Calculated properties

Co2La4Mg3 (P2/m), neutral vacancy on the lanthanum sublattice (15-fold site), simulation box of 36 atoms | MS-PBEl | DOS within ~0.4 eV of EF 0.870 states/eV per atom
La3RhAl3Ge2 (P-62m), (10-10) surface, 6.2 Å film | r²SCAN+D3(BJ)-ATM+SOC | work function Φ 2.9 eV
MgZrRhAl (F-43m), Cd substituting for Al, 1 in 8 | HSE06 (remark: doubtful: it includes the strain energy of another functional's geometry) | ΔE_sub 1.6 eV
FeSi-type AlPt | LDA | DOS within ~0.4 eV of EF 0.242 states/eV per atom